Calculated properties

monoclinic La₄SbN₂ (space group P2₁/m, #11), V_La (q = 0) center (16-fold site), supercell of 28 atoms; r2SCAN; maximum change in position of a host atom 0.376 Å
Cd4Hg2S5Se (space group P3m1), neutral Ne interstitial, 36-atom cell; r2SCAN; maximum change in position of a host atom 0.191 Å
monoclinic Ti₄PdS₈ (space group C2/m, #12), Pdᵢ (q = 0) center, supercell of 26 atoms; r2SCAN; maximum change in position of a host atom 0.062 Å
triclinic K₂SnSe₃ (space group P-1, #2), Snᵢ (q = 0) center, supercell of 36 atoms; HSE06; maximum change in position of a host atom 1.733 Å
LiTl2FeF6 (space group Fm-3m), neutral He interstitial, 30-atom cell; HSE06; maximum change in position of a host atom 0.367 Å
tetragonal SrPdZnGe₂ (space group I-4m2, #119), Heᵢ (q = 0) center, supercell of 25 atoms; r2SCAN; maximum change in position of a host atom 0.113 Å
trigonal Y₃AgIn₃Ge₂ (space group P31m, #157), Agᵢ (q = 0) center, supercell of 27 atoms; r2SCAN; maximum change in position of a host atom 0.468 Å
triclinic Ga₄Al₂PAs₅ (space group P1, #1), Pᵢ (q = 0) center, supercell of 24 atoms; r2SCAN; maximum change in position of a host atom 1.214 Å
skutterudite ThPt₄Ge₁₂, Thᵢ (q = 0) center, supercell of 34 atoms; r2SCAN; maximum change in position of a host atom 1.506 Å
triclinic Cd₄Sn₅GeO₁₆ (space group P-1, #2), Snᵢ (q = 0) center, supercell of 26 atoms; HSE06; maximum change in position of a host atom 2.000 Å
tetragonal Zr₈C₄O (space group P-4m2, #115), Zrᵢ (q = 0) center, supercell of 26 atoms; r2SCAN; maximum change in position of a host atom 1.119 Å
Ba3Hf2VO9 (space group P-3m1), neutral Cu interstitial, 30-atom cell; r2SCAN; maximum change in position of a host atom 0.481 Å
TlMnAlF6 (space group P312), neutral O interstitial, 27-atom cell; r2SCAN; maximum change in position of a host atom 1.230 Å
orthorhombic Ge₃Si (space group Cmcm, #63), Cuᵢ (q = 0) center, supercell of 32 atoms; r2SCAN; maximum change in position of a host atom 0.063 Å
orthorhombic AuCu₁₄Zn (space group Amm2, #38), Cᵢ (q = 0) center, supercell of 48 atoms; r2SCAN; maximum change in position of a host atom 0.125 Å
trigonal MgY₂S₃ (space group P-3m1, #164), Yᵢ (q = 0) center, supercell of 24 atoms; r2SCAN; maximum change in position of a host atom 2.075 Å